We ran MACE-MPA-0 (machine-learned potential) on nickel disilicide (NiSi2) (I4/mcm) (+2.4% (001) biaxial strain, out-of-plane dimension fixed) and found that its strain-induced change in total energy is 18.56 meV/atom and its mean in-plane stress σ∥ (positive = tensile) is 9.321 GPa.
We ran PBE+D3(BJ) on BiVS4 (P2/m) ([010] axis strained by +1.5%, remaining dimensions unchanged) and found that its ⟨dNN⟩ is 2.423 angstrom, its min. Bi–1NN distance is 2.723 angstrom and its maximum first-shell bond length around bismuth is 2.728 angstrom.
When Sr4RhTaO8 (C2/m) is calculated with PBEsol, the G_Hill is 75.96 GPa and the E_VRH is 192.7 GPa.
We ran MACE-MPA-0 (machine-learned potential) on AgAu4In (P-6m2) and found that its stiffness matrix element C11 is 106.2 GPa, its stiffness matrix element C12 is 117.7 GPa, its stiffness matrix element C13 is 66.34 GPa, its stiffness matrix element C33 is 186.4 GPa and its stiffness matrix element C44 is -0.86 GPa.
We ran PBE on CoPdSi2 (P21) (+0.5% biaxial strain in the (001) plane) and found that its maximum first-shell bond length around palladium is 2.885 angstrom and its εzz (z normal to the (001) plane) is -0.637 %.
When Ta6CN2 (P-31m) (P-31m site ordering, fraction of unlike pairs = 67%) is calculated with PBE, the cell volume per atom is 13.6 Å³ per atom.
When Ba4AlFeNb2O12 (Amm2) (+4.5% uniaxial strain along [010], other dimensions held) is calculated with PBE, the total magnetic moment per atom is 0.25 μB/atom.
When body-centered cubic strontium is calculated with PBEsol, the density of states within about 0.2 eV of the Fermi energy is 1.127 states/eV per atom.